Calculated properties

| Compound | Case | Method | Remark | C_Q(⁷¹Ga) [MHz] | η_Q |
|---|---|---|---|---|---|
| amorphous gallium zinc oxide with an atomic Ga:Zn ratio of 5:1 | Ga atom (neighbours O at 1.89, 1.91, 1.93 and 2.09 Å; H at 1.62 Å; nearest metal Ga at 3.08 Å; 1.62 Å from the defect) at interstitial H (charge -1; as H on metal; nearest metals Ga at 1.6 Å, Ga at 2.3 Å, Ga at 2.8 Å, Ga at 2.9 Å and Zn at 3.0 Å) | LAK on r2SCAN geometries | such values missed their lab check; a learned potential made the glass; usually not the lowest form at this charge; the sign means little, as η is near 1 | 12.3 | 0.92 |